a-In-Ga-O (cation ratio In:Ga = 2:1), O atom (neighbours Ga at 1.92 Å (which has 5 O), In at 2.04 Å (5 O), In at 2.13 Å (5 O)), undefected host, quenched structure no. 3, broadening width 1 eV, energies corrected to reproduce the experimental peak in ZnO by r2SCAN with half a core hole (remark: such values missed their lab check; a learned potential made the glass) -> onset of the O K-edge absorption (where the cross-section reaches 0.25 Mb) 531.18 eV, centroid of the O K-edge absorption (over 528 to 548 eV) 539.21 eV, peak energy of the O K-edge absorption (1st of 5 peaks) 534.8 eV, peak energy of the O K-edge absorption (2nd of 5 peaks) 537.3 eV, peak energy of the O K-edge absorption (3rd of 5 peaks) 539.4 eV, peak energy of the O K-edge absorption (4th of 5 peaks) 541.4 eV
N₂H₄* + I* → NH₂NH* + HI* step on the (100) surface of HfN with mixed Hf/N termination by optB88-vdW//rev-vdW-DF2 (remark: the same calculation in rev-vdW-DF2 missed its lab check; freeing the products takes more than this barrier; a lower minimum lies just before the saddle; probably too high; no saddle, and the path may rise further; a reactant or product has no intact minimum) -> energy of the proposed path's top above the separately adsorbed reactants 1.65 eV